First-principles data

We ran r2SCAN+U on CePO4 (P21/c) and found that its occupation n_2p per O atom is 4.9 and its oxygen 2p band centre (filled states only, valence band top at zero) is -4.90 eV.

We ran r²SCAN on Cs2Li2PuO6 (R-3m) and found that its occupation n_2p per O atom is 4.7 and its oxygen 2p band centre (filled states only, valence band top at zero) is -1.70 eV.

When In3Se (Cmmm) is calculated with r2SCAN+rVV10, the occupation n_5s per In atom is 1.3, the centroid of the occupied In 5s PDOS (EF = 0) is -4.92 eV, the occupation n_5p per In atom is 1.6, the occupation n_4p per Se atom is 4.4 and the centroid of the occupied Se 4p PDOS (EF = 0) is -3.51 eV.

We ran r²SCAN on LaZnSnH (P4/nmm) and found that its occupation n_5d per La atom is 2.1, its centroid of the occupied La 5d PDOS (EF = 0) is -3.25 eV, its occupation n_4f per La atom is 0.2, its centroid of the occupied La 4f PDOS (EF = 0) is -1.89 eV, its occupation n_3d per Zn atom is 10 and its centroid of the occupied Zn 3d PDOS (EF = 0) is -7.97 eV.

When MnGa6 (P2_1/m) is calculated with r²SCAN, the occupation n_3d per Mn atom is 5.8, the centroid of the occupied Mn 3d PDOS (EF = 0) is -2.58 eV, the occupation n_4s per Ga atom is 1.1, the centroid of the occupied Ga 4s PDOS (EF = 0) is -6.05 eV, the occupation n_4p per Ga atom is 2.0 and the centroid of the occupied Ga 4p PDOS (EF = 0) is -3.75 eV.

We ran r²SCAN on Nb12Pt3In (Pmmm) and found that its occupation n_5p per In atom is 2.3 and its centroid of the occupied In 5p PDOS (EF = 0) is -2.88 eV.

We ran r²SCAN on NbFeRh14 (P4/mmm) and found that its occupation n_4d per Nb atom is 4.0, its centroid of the occupied Nb 4d PDOS (EF = 0) is -3.35 eV, its occupation n_3d per Fe atom is 6.4, its centroid of the occupied Fe 3d PDOS (EF = 0) is -3.70 eV, its occupation n_4d per Rh atom is 8.2 and its centroid of the occupied Rh 4d PDOS (EF = 0) is -3.03 eV.

When CsMgTiI6 (C2) is calculated with r2SCAN+U+rVV10, the occupation n_5p per Cs atom is 6.0, the cesium 5p band centre (filled states only, valence band top at zero) is -7.84 eV, the occupation n_3d per Ti atom is 2.5, the titanium 3d band centre (filled states only, valence band top at zero) is -1.60 eV, the occupation n_5p per I atom is 5.5 and the iodine 5p band centre (filled states only, valence band top at zero) is -1.73 eV.

When CaY2 (Cmcm) is calculated with r²SCAN, the occupation n_4d per Y atom is 2.1 and the centroid of the occupied Y 4d PDOS (EF = 0) is -0.91 eV.

When Ti2GeSi (P2_1/m) is calculated with r²SCAN, the occupation n_3d per Ti atom is 3.1, the centroid of the occupied Ti 3d PDOS (EF = 0) is -1.96 eV, the occupation n_4s per Ge atom is 1.3, the centroid of the occupied Ge 4s PDOS (EF = 0) is -9.52 eV, the occupation n_4p per Ge atom is 3.0 and the centroid of the occupied Ge 4p PDOS (EF = 0) is -3.81 eV.

When Nb2Ru5GaB2 (P4/mbm) is calculated with r²SCAN, the occupation n_4d per Nb atom is 3.9, the centroid of the occupied Nb 4d PDOS (EF = 0) is -2.84 eV, the occupation n_4d per Ru atom is 7.3, the centroid of the occupied Ru 4d PDOS (EF = 0) is -2.87 eV, the occupation n_4s per Ga atom is 1.0 and the centroid of the occupied Ga 4s PDOS (EF = 0) is -7.41 eV.

We ran r²SCAN on ScRuIrIn (Pmmm) and found that its occupation n_3d per Sc atom is 1.8, its centroid of the occupied Sc 3d PDOS (EF = 0) is -2.40 eV, its occupation n_4d per Ru atom is 7.5, its centroid of the occupied Ru 4d PDOS (EF = 0) is -1.62 eV, its occupation n_5d per Ir atom is 8.1 and its centroid of the occupied Ir 5d PDOS (EF = 0) is -2.51 eV.

We ran r2SCAN+rVV10 on Mg2Al2Te5 (P-3m1) and found that its occupation n_3p per Al atom is 1.8, its occupation n_5s per Te atom is 1.8, its tellurium 5s band centre (filled states only, valence band top at zero) is -11.09 eV, its occupation n_5p per Te atom is 4.8 and its tellurium 5p band centre (filled states only, valence band top at zero) is -2.53 eV.

We ran r²SCAN on Hf2ZrNi4Bi2Sb2 (I-42m) and found that its occupation n_5p per Sb atom is 3.7 and its antimony 5p band centre (filled states only, valence band top at zero) is -3.55 eV.

When ErNi9In2 (P4/mbm) is calculated with r²SCAN, the occupation n_5p per In atom is 2.5 and the centroid of the occupied In 5p PDOS (EF = 0) is -4.04 eV.

When Sr2NiPt2 (Immm) is calculated with r²SCAN, the occupation n_3d per Ni atom is 9.0, the centroid of the occupied Ni 3d PDOS (EF = 0) is -1.21 eV, the occupation n_5d per Pt atom is 9.3 and the centroid of the occupied Pt 5d PDOS (EF = 0) is -3.14 eV.

We ran r²SCAN on U3Pt4Ga2 (C2/m) and found that its occupation n_6d per U atom is 2.8, its centroid of the occupied U 6d PDOS (EF = 0) is -3.14 eV, its occupation n_5f per U atom is 2.9, its centroid of the occupied U 5f PDOS (EF = 0) is -0.84 eV, its occupation n_5d per Pt atom is 8.8 and its centroid of the occupied Pt 5d PDOS (EF = 0) is -3.67 eV.

We ran r²SCAN on ZrTiO4 (zirconium titanate) (C2/m) and found that its occupation n_4d per Zr atom is 1.7, its zirconium 4d band centre (filled states only, valence band top at zero) is -3.18 eV, its occupation n_3d per Ti atom is 1.9, its titanium 3d band centre (filled states only, valence band top at zero) is -2.86 eV, its occupation n_2p per O atom is 4.9 and its oxygen 2p band centre (filled states only, valence band top at zero) is -2.16 eV.

When NaH2AsO4·H2O (P2_12_12_1) is calculated with r²SCAN, the occupation n_2p per O atom is 5.0 and the oxygen 2p band centre (filled states only, valence band top at zero) is -2.24 eV.

We ran r²SCAN on Th2Rh5Ge2 (P4/mmm) and found that its occupation n_4s per Ge atom is 1.3, its centroid of the occupied Ge 4s PDOS (EF = 0) is -9.70 eV, its occupation n_4p per Ge atom is 2.7 and its centroid of the occupied Ge 4p PDOS (EF = 0) is -3.90 eV.

We ran r2SCAN+U on α-MnB2O4 and found that its occupation n_3d per Mn atom is 5.2, its manganese 3d band centre (filled states only, valence band top at zero) is -2.21 eV, its occupation n_2p per B atom is 1.1, its boron 2p band centre (filled states only, valence band top at zero) is -6.79 eV, its occupation n_2p per O atom is 5.0 and its oxygen 2p band centre (filled states only, valence band top at zero) is -4.25 eV.

We ran r²SCAN on Ta4Nb2Mo (P-1) and found that its occupation n_5d per Ta atom is 4.0, its centroid of the occupied Ta 5d PDOS (EF = 0) is -1.81 eV, its occupation n_4d per Nb atom is 4.3, its centroid of the occupied Nb 4d PDOS (EF = 0) is -1.75 eV, its occupation n_4d per Mo atom is 5.3 and its centroid of the occupied Mo 4d PDOS (EF = 0) is -1.99 eV.

When K3Np2O7 (P-1) is calculated with r2SCAN+U, the occupation n_3p per K atom is 6.0, the potassium 3p band centre (filled states only, valence band top at zero) is -12.95 eV, the occupation n_6d per Np atom is 1.6, the neptunium 6d band centre (filled states only, valence band top at zero) is -3.92 eV, the occupation n_5f per Np atom is 3.6 and the neptunium 5f band centre (filled states only, valence band top at zero) is -2.02 eV.

We ran r2SCAN+rVV10 on Rb2UNp2S6 (C2/m) and found that its occupation n_5f per Np atom is 4.2, its neptunium 5f band centre (filled states only, valence band top at zero) is -0.49 eV, its occupation n_3p per S atom is 4.7 and its sulfur 3p band centre (filled states only, valence band top at zero) is -3.03 eV.